DFT results

At the TM level, neutral antisite antimony on the indium sublattice (Sb<sub>In</sub>) in MnAu<sub>7</sub>In<sub>2</sub>Sb<sub>2</sub> (I4/mmm) (24-atom supercell, elemental reference states) (remark: not the ground state; doubtful: it includes the strain energy of another functional's geometry) shows an energy of formation of 0.09 eV. According to PET-OMat-S (machine-learned potential), a neutral Ga vacancy (site 4 of 4) in Ga4AlBP6 (P3m1) (48-atom cell, from the pure elements) has an energy of formation of 3.81 eV. According to WC, a neutral vacant lead site (Va<sub>Pb</sub>) (site 2 of 3) in Pb<sub>3</sub>CdSn<sub>3</sub>Te<sub>7</sub> (P1) (28-atom supercell, elemental reference states) (remark: doubtful: it includes the strain energy of another functional's geometry) has an energy of formation of 1.51 eV. At the rMS-RPBEl level, a neutral vacant zirconium site (Va<sub>Zr</sub>) in ZrAsS (C2/m) (30-atom supercell, elemental reference states) (remark: doubtful: it includes the strain energy of another functional's geometry) shows an energy of formation of 5.99 eV. According to AM05, a neutral vacant magnesium site (Va<sub>Mg</sub>) (next to 1 Ir, 3 Mg and 3 Pd) in Mg<sub>6</sub>IrPd<sub>2</sub> (P-3m1) (36-atom supercell, elemental reference states) (remark: doubtful: it includes the strain energy of another functional's geometry) has an energy of formation of 0.69 eV. At the DFT (r2SCAN) level, a neutral vacant carbon site (Va<sub>C</sub>) in PbC<sub>2</sub>N<sub>2</sub>S<sub>2</sub> (C2/c) (28-atom supercell, elemental reference states) shows an energy of formation of 1.79 eV. According to hybrid DFT (HSE06), a neutral Ru-on-Zr antisite (7-fold site) in Zr5RuSb3 (P63/mcm) (36-atom cell, from the pure elements) (remark: doubtful: it includes the strain energy of another functional's geometry) has an energy of formation of 1.25 eV. At the PET-OMAD-S (machine-learned potential) level, a neutral vacant vanadium site (Va<sub>V</sub>) (site 4 of 5) in V<sub>11</sub>Ir (C2/m) (supercell size: 24 atoms, chemical potential limit: V-rich) shows an energy of formation of 2.91 eV. According to DFT (LDA), a neutral Ga vacancy (site 3 of 3) in Ga6PAs5 (P-4m2) (24-atom cell, from the pure elements) (remark: doubtful: it includes the strain energy of another functional's geometry) has an energy of formation of 3.81 eV. According to DFT (PBEsol), a neutral P-on-N antisite (site 1 of 2) in Ga6N2P3As (P3m1) (36-atom cell, from the pure elements) has an energy of formation of -0.94 eV. At the DFT (PBEsol) level, neutral interstitial lanthanum (La<sub>i</sub>) in MgLaSb<sub>2</sub> (P4/nmm) (64-atom supercell, elemental reference states) (remark: doubtful) shows an energy of formation of 1.99 eV. At the DFT (r2SCAN) level, a neutral vacant hafnium site (Va<sub>Hf</sub>) (next to 6 C) in Hf<sub>6</sub>ZrC<sub>3</sub>N<sub>4</sub> (C2/m) (42-atom supercell, elemental reference states) shows an energy of formation of 8.27 eV. At the DFT (LDA) level, a neutral vacant mercury site (Va<sub>Hg</sub>) in CsRbHgSn (Amm2) (32-atom supercell, elemental reference states) (remark: doubtful: it includes the strain energy of another functional's geometry) shows an energy of formation of 1.25 eV. At the DFT (r2SCAN) level, a neutral vacant selenium site (Va<sub>Se</sub>) (next to 3 Cu and 1 In) in Cu<sub>2</sub>InSe<sub>2</sub>S (Cc) (36-atom supercell, elemental reference states) shows an energy of formation of 1.99 eV. According to DFT (r2SCAN), a neutral vacant calcium site (Va<sub>Ca</sub>) in Ca<sub>2</sub>RhIn<sub>3</sub> (P6<sub>3</sub>/mmc) (36-atom supercell, elemental reference states) has an energy of formation of 2.20 eV. At the PET-OMAD-S (machine-learned potential) level, a neutral vacant aluminum site (Va<sub>Al</sub>) (4-fold site) in LaAl<sub>4</sub> (I4/mmm) (supercell size: 25 atoms, chemical potential limit: La-rich) shows an energy of formation of -0.31 eV. At the DFT (r2SCAN) level, neutral antisite phosphorus on the indium sublattice (P<sub>In</sub>) (site 1 of 3) in In<sub>7</sub>GaP<sub>8</sub> (Fmm2) (32-atom supercell, elemental reference states) shows an energy of formation of 2.75 eV. According to AM05, a neutral La vacancy in CaLaPTe (R3m) (28-atom cell, from the pure elements) (remark: doubtful: it includes the strain energy of another functional's geometry) has an energy of formation of 7.22 eV. According to PET-OMAD-S (machine-learned potential), a neutral vacant rhodium site (Va<sub>Rh</sub>) in V<sub>2</sub>RhC (P6<sub>3</sub>/mmc) (32-atom supercell, elemental reference states) has an energy of formation of 2.74 eV. According to DFT (PBEsol), a neutral Si vacancy in Ca2PtSi (R3m) (28-atom cell, from the pure elements) has an energy of formation of 2.03 eV. According to DFT (PBEsol), neutral La on the K site (site 2 of 2) in rhombohedral RbK₂LaI₆ (R3, rhombohedral) (30-atom cell, from the pure elements) has an energy of formation of 1.59 eV. According to MACE-MPA-0 (machine-learned potential), a neutral Pt vacancy (site 1 of 4) in V2Pt9Zn (P4/mmm) (48-atom cell, from the pure elements) has an energy of formation of 1.49 eV. At the rVV10 level, neutral lithium at an interstitial site (Li<sub>i</sub>) in hexagonal Ge<sub>2</sub>Bi<sub>2</sub>Te<sub>5</sub> (P-3m1) (36-atom supercell, elemental reference states) shows an energy of formation of -0.87 eV. At the DFT (PBEsol) level, neutral antisite silver on the cobalt sublattice (Ag<sub>Co</sub>) (next to 4 Ag, 6 Co and 2 Ni) in Co<sub>4</sub>Ni<sub>3</sub>Ag (P2/m) (32-atom supercell, elemental reference states) shows an energy of formation of 0.83 eV. According to hybrid DFT (HSE06), a neutral Cd vacancy (site 1 of 2) in Mg2Cd2S3Te (R3m) (32-atom cell, from the pure elements) (remark: doubtful: it includes the strain energy of another functional's geometry) has an energy of formation of 4.52 eV. According to DFT (r2SCAN), neutral antisite tantalum on the iridium sublattice (Ta<sub>Ir</sub>) in L10 TaIr (supercell size: 32 atoms, chemical potential limit: Ta-rich) has an energy of formation of 0.45 eV. At the DFT (r2SCAN) level, a neutral vacant molybdenum site (Va<sub>Mo</sub>) (site 2 of 2) in Hf<sub>2</sub>Mo<sub>4</sub>CN<sub>5</sub> (C2) (36-atom supercell, elemental reference states) shows an energy of formation of 0.94 eV. At the PET-OMat-S (machine-learned potential) level, a neutral vacant iron site (Va<sub>Fe</sub>) in FeAl<sub>2</sub> (Fddd) (supercell size: 48 atoms, chemical potential limit: Fe-rich) shows an energy of formation of 1.75 eV. At the DFT (r2SCAN) level, neutral antisite chromium on the sodium sublattice (Cr<sub>Na</sub>) in Na<sub>2</sub>CrO<sub>4</sub> (I-42m) (28-atom supercell, elemental reference states) (remark: doubtful) shows an energy of formation of 0.95 eV. At the SevenNet-l3i5 (machine-learned potential) level, a neutral S vacancy in Na2Nb2Se3S (P3m1) (32-atom cell, from the pure elements) shows an energy of formation of 3.70 eV. According to optB88-vdW, a neutral Zn vacancy (5-fold site) in Ca3Cu3Zn8 (C2/m) (28-atom cell, from the pure elements) (remark: doubtful: it includes the strain energy of another functional's geometry) has an energy of formation of 1.16 eV. According to hybrid DFT (HSE06), a neutral Al vacancy in Zr2AuAl3 (R-3m) (48-atom cell, from the pure elements) (remark: doubtful: it includes the strain energy of another functional's geometry) has an energy of formation of 2.93 eV.